{"formula": "o-HfO2", "sg": "No. 29", "case": "substitutional Y impurity at the Hf site neighboring a substitutional Si impurity at the Hf site (YHf–SiHf), charge 0, spin 1/2, about C1 symmetry, nucleus: Hf with 7 O at 2.03 to 2.37 Å, 2.05 Å from the atom with the most spin", "xc": "PBEsol on HSE06 geometries", "remark": "a lower, rearranged state exists; the electron may be partly the host's own", "net unpaired spin inside the atomic Voronoi polyhedron [electrons]": -0.005}